[DFT-r2SCAN] Sr₂Pd₅Ge₄ (space group Cmce): states at the Fermi level per eV per atom of its element (Sr 4d) = 0.34, states at the Fermi level per eV per atom of its element (Pd 4d) = 0.26, states at the Fermi level per eV per atom of its element (Ge 4s) = 0.057, states at the Fermi level per eV per atom of its element (Ge 4p) = 0.42
[DFT-r2SCAN] Ba₂MgGa (space group Cmcm) (remark: metallic, and in good metals electrons carry most of the heat): bulk over shear modulus = 1.71, longitudinal sound speed = 3.09 km/s, transverse sound speed = 1.78 km/s, mean sound speed = 1.97 km/s, Debye temperature = 179 K, minimum lattice thermal conductivity = 0.34 W/(m K)
[r²SCAN shifted to the HSE06 gap] LaHO (lanthanum hydride oxide) (space group P4/nmm): refractive index at 589 nm (across c) = 2.12, refractive index at 589 nm (along c) = 2.10
[DFT-HSE06] Rb₂HgFeBr₆ (space group C2/m): sizes of the largest moments within atomic spheres (Fe) = 3.61 μB